When the gas-phase silylation NbH3Cp2 + Si2H6 → NbH2(SiH3)Cp2 + SiH4 is calculated with ωB97X-D3(BJ), the Nb-Si bond length in the first product (bond formed by the reaction) is 2.55 Å, the Mayer bond order (MBO) of the newly formed Nb–Si bond in the first product is 0.87, the Hirshfeld atomic charge of niobium in product 1 is 0.39 e, the length of the new silicon–hydrogen bond in the second reaction product is 1.48 Å, the Mayer's bond order for the new silicon-hydrogen bond in the second-listed product is 0.96 and the Hirshfeld (stockholder) charge on the second product's Si atom is 0.29 e.